Calculated properties

Task: estimate the RPBE ΔSCF on r²SCAN+rVV10 geometries result for a Cl atom (bonded to 2 Al of the surface; one of 2 alike) of the adsorbed product of the step WCl4* → WCl3* + Cl* (earlier: WCl5 dissociates at its bond to Cl) on clean (111) surface of aluminum (coverage 0.91 per nm²) (remark: not checked against measurements; the product may have lower forms).
Answer: core-level Cl 2p3/2 binding-energy shift (relative to Cl bonded to H in gaseous HCl, after adding the adsorbate-free surface's work function) -4.35 eV

Task: estimate the HSE06 on r²SCAN+rVV10 geometries result for GaN:In (8.33 cat%), layered hexagonal structure with the layers fixed flat (clamped to the wurtzite phase's (0001) plane at +2% biaxial strain, one quasi-random Ga44In4N48 cell) (remark: not checked against measurements).
Answer: energy relative to the wurtzite film 476.3 meV per formula unit

Task: estimate the PBEsol + Landauer transport result for NiAl (CsCl structure) Σ3 (111)[1-10] STGB containing Ta substituted for Al (7.04 solute atoms per nm²) (remark: the same calculation in r2SCAN missed its lab check on pure metals' clean boundaries; may not be converged).
Answer: specific resistance added to the clean boundary's 1.73 fΩ m², specific resistance 2.41 fΩ m², mean electron reflection probability 72.3 % and Landauer conductance per area 0.2997 ×10¹⁵ S/m²

Q: What does r²SCAN on HSE06 geometries give for vanadium incorporated on the Ga sublattice in ZnGaInO4 (P2/m) (Ga and Zn ordered in rows, charge 0, spin 1, about Cs symmetry, nucleus: In with 6 O at 2.15 to 2.21 Å, 3.63 Å from the atom with the most spin, mean of 2 alike) (remark: the isotropic part lacks core polarization)?
A: The isotropic ¹¹⁵In hyperfine coupling a is 44.7 MHz and the axial ¹¹⁵In hyperfine coupling b (A∥ = a + 2b) is 1.05 MHz.

Q: What does PBEsol on rescaled r²SCAN geometries give for a pair of substitutional cobalt (replacing copper) and interstitial hydrogen atoms in Cu (Fm-3m) (108-site supercell, 3.99 Å apart, sharing 1 host neighbour, H beside 6 Cu) (remark: not checked against measurements)?
A: The binding energy (positive if they attract) is 0.017 eV.

Task: estimate the HSE06 on r²SCAN geometries result for an H atom (neighbours In at 1.85 Å (which has 5 O), Ga at 1.86 Å (4 O); nearest O at 2.35 and 2.60 Å) at interstitial H (charge -1; as H on metal; nearest metals In at 1.9 Å, Ga at 1.9 Å, Zn at 2.6 Å, Ga at 2.8 Å and Zn at 3.1 Å) in amorphous In-Ga-Zn oxide (In:Ga:Zn = 1:4:1) (remark: such values missed their lab check, which had only other elements; a learned potential made the glass; usually not the lowest form at this charge; includes a lasting rearrangement of the glass).
Answer: quadrupole coupling C_Q of ²H 0.062 MHz and field-gradient asymmetry η 0.14

Q: What does r²SCAN molecular dynamics give for one impact of a neutral 15 eV Ar atom on chlorinated monoclinic-phase HfO2(-111), 2.3 nm⁻² terminal Cl plus 6.9 nm⁻² bridging Cl (incident along the normal, aimed at a point 0.1 Å from the middle of the widest gap between the top atoms, on a line that passes 0.14 Å from O 0.6 Å below the top and 1.89 Å from Hf 0.1 Å below the top, slab at 0 K, depths below the host's highest atom, negative above it) (remark: the total energy wasn't well conserved; one trajectory, not a mean)?
A: The gain in potential energy (at 1.3 fs) is -0.02 eV, the gain in potential energy (at 8.9 fs) is 0.04 eV, the gain in potential energy (at 16.6 fs) is 0.44 eV, the gain in potential energy (at 24.3 fs) is 1.74 eV, the gain in potential energy (at 32.3 fs) is 3.90 eV and the gain in potential energy (at 43.1 fs) is 6.14 eV.

Task: estimate the TASK on r²SCAN+rVV10 geometries result for a hexagonal wurtzite Al0.86B0.14N(0001) slab between the N-terminated (111) surfaces of two TaN electrodes shorted together (8 cation planes thick, ordered alloy with zigzag chains of the rarer cation, rock-salt TaN strained to fit the film, single domain) (remark: the same calculation in HSE06 missed its lab check; an electrode reconstructed; an interface reacted).
Answer: electron barrier (interface that the polarization points away from) 3.98 eV, electron barrier (interface that the polarization points toward) 4.88 eV, hole barrier (interface that the polarization points away from) 2.22 eV and hole barrier (interface that the polarization points toward) 1.32 eV

Task: estimate the rev-vdW-DF2 result for W(C2H4)Cl5 adsorbed on W(110) (remark: this method missed its lab check; some starts fell apart, so it may be short-lived).
Answer: formation energy (against W(s), CH4(g), HCl(g) and H2(g)) -2.28 eV

Task: estimate the r²SCAN result for Mg incorporated on the Zr sublattice (Mg_Zr) in monoclinic ZrO2 (P21/c) (charge -2, C1 symmetry, atom: the defect's Mg, with 7 O as neighbours).
Answer: on-site force constant (stiffest axis, with all other atoms held) 8.71 eV/Å², on-site force constant (middle axis, with all other atoms held) 7.01 eV/Å² and on-site force constant (softest axis, with all other atoms held) 5.92 eV/Å²

Q: What does r²SCAN give for interstitial molecular O2 in amorphous In-Ga-Zn-O with In:Ga:Zn of 1:2:1 (remark: a learned potential made the glass; not checked against measurements; it may sooner change its charge at most sites; a lower hop is often missed; one hop doesn't show how mobile it is; the sites that gave a value needn't be typical)?
A: The standard deviation over sites beside voids of the lowest single-hop barrier (charge 0, O2 moves to another place) is 0.93 eV.

Task: estimate the r²SCAN+rVV10//rev-vdW-DF2 result for the surface step MoO2Br2* + Si* → MoO2Br* + SiBr* on the Si-terminated tetragonal MoSi2(112) surface carrying 16.9 preadsorbed Si per nm² (1.24 nm² cell) (remark: the same calculation in rev-vdW-DF2 missed its lab check on clean surfaces' barriers; the layer has a lower arrangement that the search missed; the surface itself rearranges; the clean surface was searched harder than the layer).
Answer: energy of the transition state less that on the clean surface, both relative to the gas 0.46 eV